* thermal ALD of Ir on Ir(111) using IrF6 and CH3OH, doses: 10 Pa for 2 s then 100 Pa for 10 s, with 5 s purges: a mean-field microkinetic model on optB88-vdW//rev-vdW-DF2 (worse than guessing on published processes) (remark: this model missed its lab check; no growth of Ir; that may be false, as this functional puts deposition too far uphill) net growth per cycle of iridium at a deposition temperature of 100 °C 0.00 atoms/nm²